{"compound": "AlLi3P2", "space_group": "Ibam", "measured": "AlLi3P2 (orthorhombic, Cmce): band gap = 2.75 eV (approximate value)", "method": "PBE", "calculated band gap [eV]": 1.76}